Simulation summary

1. vapor-phase addition of H2O to MoO2(C5H7O2)2 to form MoO(C5H7O2)2(OH)2, acac: acetylacetonate: ωB97X-D3(BJ) ΔS of reaction at 1 bar and 298 K -162.7 J/(mol K), vibrational zero-point term in Δ_rH 13.9 kJ/mol
2. the gas-phase silylation TaF5 + SiH4 → Ta(SiH3)F4 + HF: ωB97X-D3(BJ) ΔS of reaction at 1 bar and 298 K 19.4 J/(mol K)